- W2SnO8 (P2/c): HSE06 calculated least direct gap 4.43 eV, density 7.53 g/cm³, energy above competing phases 81 meV/atom
- Mn3Fe3P4O16 (P2_1): r²SCAN (remark: the magnetic order is undecided) magnetic moment 0.04 μB/atom
- Zr7Ba2O16 (R-3): Boltzmann equation in r2SCAN share of the lattice thermal conductivity that is tunnelling between modes at 300 K by the Boltzmann equation in r2SCAN 14.00 %, ratio of the best direction's lattice thermal conductivity to the worst's at 300 K by the Boltzmann equation in r2SCAN 1.33, lattice thermal conductivity in r2SCAN at 300 K in the worst direction 4.50 W/(m K), mean width of the phonons, as a share of their frequency, at 300 K by the Boltzmann equation in r2SCAN 2.60 %, mean lattice thermal conductivity at 300 K by the Boltzmann equation in r2SCAN 4.95 W/(m K)
- AlNaTe2 (I4/mcm): r2SCAN+rVV10 lattice thermal conductivity along a at 300 K by the Boltzmann equation in r2SCAN 0.53 W/(m K), lattice thermal conductivity along b at 300 K by the Boltzmann equation in r2SCAN 0.53 W/(m K), lattice thermal conductivity along c at 300 K by the Boltzmann equation in r2SCAN 1.97 W/(m K), free path beyond which half of the heat is carried at 300 K by the Boltzmann equation in r2SCAN 4.8 nm, mean lattice thermal conductivity with one isotope of each element at 300 K by the Boltzmann equation in r2SCAN 1.02 W/(m K), share of the heat-carrying phonons' scattering that is by four-phonon collisions at 300 K by the Boltzmann equation in r2SCAN 32.7 %
- LiOH·H2O (C2/m): r²SCAN bulk modulus 37 GPa
- SrBa4O5 (R-3m), temperature: 300: r²SCAN lattice thermal conductivity along c at 300 K by the Boltzmann equation in r2SCAN 2.48 W/(m K)
- NiMgGe (Pnma): r2SCAN with spin-orbit coupling inversion energy by r2SCAN (negative if inverted) -0.42 eV
- BiAuK2 (Cmcm): r2SCAN+rVV10 volume 34.2 Å³/atom